First-principles data

When trigonal WHfS4 (#156) (with the lattice vectors of WHfSe4) is calculated with rev-vdW-DF2, the density of states within about 0.2 eV of the Fermi level is 0.304 states/eV per atom.

We ran rSCAN on hexagonal NbWIr6 (#187) ([0001] axis strained uniaxially by +2%) and found that its density of states within about 0.2 eV of the Fermi level is 0.460 states/eV per atom.